DFT results

When the (Zn<sub>Al</sub>–Mg<sub>Al</sub>) defect complex in wurtzite AlN (charge +1, spin 3/2, about C1 symmetry) is calculated with r2SCAN on HSE06 geometries (remark: the ground state is unsure), the sum of Al atomic spin populations is 0.00 electrons, the sum of Mg atomic spin populations is 0.04 electrons, the sum of N atomic spin populations is 2.85 electrons and the sum of Zn atomic spin populations is 0.12 electrons.
When the (Zr<sub>Al</sub>–Cl<sub>O</sub>) defect complex in sapphire (Al<sub>2</sub>O<sub>3</sub>) (charge 0, spin 1, about C1 symmetry) is calculated with PBEsol on HSE06 geometries (remark: the ground state is unsure), the sum of Al atomic spin populations is 0.14 electrons, the sum of Cl atomic spin populations is 0.15 electrons, the sum of O atomic spin populations is 0.53 electrons and the sum of Zr atomic spin populations is 1.19 electrons.